Simulation summary

Q: What does r²SCAN give for a neutral iridium-on-boron antisite (Ir_B) in CuIrB (Fdd2) (24-atom cell)?
A: The average DOS within approximately ±0.4 eV of the Fermi level is 0.395 states/eV per atom.